## Nb2Mo2Se5Te3 [Pm], +1.6% uniaxial strain along [001]
LDA results
near-Fermi-level density of states (DOS, window half-width ≈ 0.4 eV): 0.449 states/eV per atom

## Mn2PtPd [Pmmm], +3.6% uniaxial strain along [100], other dimensions held
GGA-PBEsol results
remark: doubtful: the run may have ended in a false, metastable or unconverged electronic or spin state
near-Fermi-level density of states (DOS, window half-width ≈ 0.4 eV): 0.531 states/eV per atom

## tetragonal pentamolybdenum trisilicide, +1.5% biaxial strain in the (110) plane
r²SCAN results
near-Fermi-level density of states (DOS, window half-width ≈ 0.4 eV): 0.603 states/eV per atom

## TaPI [P-6m2], P-6m2 order with 35% unlike pairs
PBE+D3(BJ) results
near-Fermi-level density of states (DOS, window half-width ≈ 0.4 eV): 0.582 states/eV per atom
E_rel (reference: P-6m2 ordering, 30% unlike pairs): -73.66 meV atom⁻¹

## BaVO2S [Pmm2], spins alternating (001) planes
r2SCAN+rVV10 results
near-Fermi-level density of states (DOS, window half-width ≈ 0.4 eV): 0.277 states/eV per atom
maximum local spin moment: 0.994 Bohr magnetons

## Hg4Te3S [Cmmm], on the lattice of Pb4Te3S
GGA-PBE results
near-Fermi-level density of states (DOS, window half-width ≈ 0.4 eV): 0.889 states/eV per atom

## Si3Sb4 [P63/m]
vdW-DF-cx results
near-Fermi-level density of states (DOS, window half-width ≈ 0.4 eV): 0.321 states/eV per atom

## Co3NiSi8 [Pmmm], +4.5% uniaxial strain along [100], other dimensions held
GGA-PBEsol results
near-Fermi-level density of states (DOS, window half-width ≈ 0.4 eV): 0.306 states/eV per atom